BaIn2P2 (R-3m) by DFT-PBEsol -> bulk modulus 53 GPa
BaCuInZn (R3m) by DFT-PBEsol -> bulk modulus 45 GPa